DFT results

Q: What does GGA-PBEsol give for In3Al2PSb4 [R3m, No. 160]?
A: The bulk modulus is 50 GPa.

Task: estimate the rev-vdW-DF2 result for La2AlSi [Pmc21, No. 26].
Answer: density of states N(E) averaged over approximately EF ± 0.2 eV 1.001 states/eV per atom

Q: What does r²SCAN give for KScGeBr3Cl3 [P1, No. 1]?
A: The formation energy from the elements is -1.77 eV per atom.

Task: estimate the MS-PBEl result for La2Sc2Sn2N [I4/mmm].
Answer: density of states N(E) averaged over approximately EF ± 0.2 eV 0.793 states/eV per atom

Task: estimate the r²SCAN result for Ti2As [P-62m, No. 189].
Answer: unit-cell edge length a 6.794 Å, c 3.593 Å, crystallographic density Dx 5.919 g/cm³ and ⟨dNN⟩ 2.592 Å

Task: estimate the PET-OMat-S (machine-learned potential) result for MgCdSSe [P63mc, No. 186].
Answer: elastic stiffness c44 14.75 GPa, Poisson's ratio (Voigt–Reuss–Hill average) 0.344, longitudinal sound velocity vl (polycrystalline) 4.253 km/s, polycrystalline transverse sound velocity 2.072 km/s and θD from elastic constants 232.7 K

Task: estimate the HSE result for Ta5VC3 [P3m1, No. 156].
Answer: density of states N(E) averaged over approximately EF ± 0.2 eV 0.234 states/eV per atom

Task: estimate the r²SCAN result for NaCu2PSeS3 [Cm, No. 8].
Answer: effective mass of electrons 1.88 m_0